DFT results

Crystal; Symmetry; Case; Functional; Result
monoclinic Ba₃Au₂Ga₄; C2/m; -; r2SCAN; "ħω_p 3.24 eV; Fermi velocity vF (rms) 4.78 ×10⁵ m/s; ρ0 × λ 24.7 ×10⁻¹⁶ Ω m²; ωp,min 1.53 eV; ħω_p (max) 3.86 eV; resistivity scaling figure of merit ρλ for the best axis 17.0 ×10⁻¹⁶ Ω m²"
tetragonal RbNaTa₂O₆; P4/mmm; -; r2SCAN; calculated band gap 2.65 eV
trigonal Ba₂Zn₂Ga₂Cr₇Sn₂O₂₂; P3̄m1; 119Sn Mössbauer spectroscopy; r2SCAN; "Sn Mössbauer isomer shift with respect to CaSnO₃ or SnO₂ 0.12 mm/s; Sn Mössbauer ΔEQ -0.14 mm/s; electric field gradient (EFG) Vzz at tin nuclei 1.69 ×10²¹ V/m²; ηQ(Sn) 0.00"
MnRuGe; P-62m; -; r2SCAN; "imaginary part of the interband dielectric function at 3 eV 20; imaginary part of the interband dielectric function at 5 eV 9.2"
orthorhombic CaAg₂; Cmcm; -; r2SCAN; density of states at the Fermi level 0.42 per eV per atom
beta-Si3N4; P63/m; -; r2SCAN; "average Bader volume per Si atom 3.1 Å3; average Bader volume per N atom 15.8 Å3"
orthorhombic Mn₅Rh₆Ga; Immm; -; r2SCAN; mean atomic volume 13.9 Å³/atom
Ba2Ag3AlGe4; P-4m2; -; r2SCAN; "magnitude of CQ(Al) 3.39 MHz; highest-frequency Al NQR line 1.02 MHz"
monoclinic Mn(SO₄)₂; C2/m; -; r2SCAN+U+rVV10; mean Mn spin magnetic moment including the spin polarization it induces 3 μ_B
orthorhombic Ba₅SeS₄; Immm; -; r2SCAN+rVV10; "number of electrons in occupied 5p states per Ba atom 6.0; centre of gravity of the occupied Ba 5p states with respect to the top of the valence band -11.65 eV; number of electrons in occupied 4p states per Se atom 5.5; centre of gravity of the occupied Se 4p states with respect to the top of the valence band -0.70 eV; number of electrons in occupied 3p states per S atom 5.5; centre of gravity of the occupied S 3p states with respect to the top of the valence band -0.83 eV"
monoclinic IrSeI; C2/m; -; r2SCAN+rVV10 shifted to the HSE06 gap; "refractive index n (λ → ∞) 3.26; electronic dielectric constant 10.6; refractive index at 589 nm 4.27; static electronic birefringence 0.564; birefringence at a wavelength of 589 nm 1.009; photon energy at which the direct absorption coefficient reaches 1 μm⁻¹ 1.78 eV"
orthorhombic LaPtSn₂; Immm; -; r2SCAN; "number of electrons in occupied 5s states per Sn atom 1.4; occupied Sn 5s band center relative to the Fermi level -7.72 eV; number of electrons in occupied 5p states per Sn atom 2.7; occupied Sn 5p band center relative to the Fermi level -3.05 eV"
orthorhombic Zn₄Si₂O₇(OH)₂·H₂O; Imm2; -; r2SCAN; "electron effective mass along c 0.42 m0; electron effective mass along the a axis 0.44 m0; me* along b 0.44 m0"
rhombohedral Bi₂CoAlO₆; R3; -; r2SCAN+U shifted to the HSE06 gap; "ordinary refractive index at 589 nm 2.57; n (E ∥ c, λ = 589 nm) 2.50"
Pd2CuSn; Pmmn; -; r2SCAN; "imaginary part of the interband dielectric function at 0.5 eV 44; imaginary part of the interband dielectric function at 0.75 eV 17; imaginary part of the interband dielectric function at 1 eV 8.4; imaginary part of the interband dielectric function at 1.25 eV 5.5; imaginary part of the interband dielectric function at 1.5 eV 5.5; imaginary part of the interband dielectric function at 2 eV 7.9"
orthorhombic Ca₂AgZn₃; Fmmm; -; r2SCAN; "average Bader charge of Ca 1.39 e; average Bader charge of Ag -0.98 e; average Bader charge of Zn -0.60 e"